Simulation summary

Calculations on SrPbCuO3 (space group C2/c) with HSE (remark: doubtful: it includes the strain energy of another functional's geometry) yield a mixing energy relative to Sr2CuO3 and Pb2CuO3 in the Immm structure of -15.18 meV per atom.